Computed values

When Pd substituting for Cu (site 1 of 4) in PtAg3Cu4 (Pmm2) (25% Pd) is calculated with LAK, the density of states within about 0.4 eV of the Fermi level is 0.312 states/eV per atom.

We ran DFT-PBEsol on the (0 1 0) surface of orthorhombic BaO₃ (Aea2) (slab thickness = 10.7 Å) and found that its calculated band gap is 2.43 eV.

When the (0 1 0) surface of monoclinic Ca₃Zn₂As₄ (C2/m) (slab thickness = 8.2 Å) is calculated with DFT-HSE06 (remark: doubtful: it includes the strain energy of another functional's geometry), the surface energy is 0.84 J/m2.

When tetragonal Cd₄SeSPo₂ (I-4) is calculated with DFT-HSE06, the calculated band gap is 0.67 eV.

When Cd5S2SeTe2 (Cm) is calculated with Stillinger-Weber (force field), the volume is 28.8 Å³/atom.

We ran MS-B86bl on the (001) surface of CaPdAs2 (Cmcm) (6.9 Å film) and found that its work function is 3.96 eV.

When neutral N at an interstitial site (Nᵢ) in orthorhombic Au₃Zn₁₃ (Amm2) (32 atoms per supercell) is calculated with r²SCAN+SOC, the density of states within about 0.4 eV of the Fermi level is 0.250 states/eV per atom.

In experiments on YbB12 (phase not stated), the work function is 4.2 eV (compact sample, effective value at 1900 K, thermionic emission). We ran TASK on the (001) surface of YbB12 (Fm-3m) (11.2 Å film) and found that its work function is 4.79 eV.

When the (0 0 1) surface of cubic UAs (Fm-3m) (slab thickness = 8.5 Å) is calculated with DFT-r2SCAN, the density of states within about 0.2 eV of the Fermi level is 1.466 states/eV per atom, the spin polarisation near the Fermi level is 75.15 % and the largest spin moment on one atom is 2.440 μB.

We ran DFT-HSE06 on orthorhombic Ca₂H₃F (Pmc2₁) and found that its formation energy is -1.45 eV/atom.

We ran DFT-HSE06 on KRbSn2SO2 (C2/m) and found that its mean distance from O to its 2 nearest neighbours is 2.042 Å and its mean distance from S to its 2 nearest neighbours is 2.584 Å.

We ran PBEsol+SOC on the (10-10) surface of hexagonal MnAl₅ (P6₃22) (slab thickness = 4.1 Å) and found that its surface energy is 1.57 J/m2.